DFT results

## SnO₂ (Cc, monoclinic)
r2SCAN meta-GGA results
remark: without LO-TO splitting
highest zone-center phonon frequency: 885 cm⁻¹
experimental value: SnO2 (rutile, P42/mnm): highest zone-centre phonon = 777 cm⁻¹ (single crystal, B2g mode)

## YAuZn₂Ge (I4mm, tetragonal)
OFR2 results
density of states within about 0.2 eV of the Fermi level: 0.286 states/eV per atom

## ReFe2Ni (P4/mmm), at 2.5 GPa
mBEEF results
density of states within about 0.2 eV of the Fermi level: 1.145 states/eV per atom
mean Fermi velocity: 2.893 10⁵ m/s
spin polarisation near the Fermi level: 43.93 %
largest spin moment on one atom: 1.645 μB

## RbHgScF₆ (P312, trigonal)
N12 results
remark: doubtful
hole mass (harmonic mean over directions): 7.130 m_e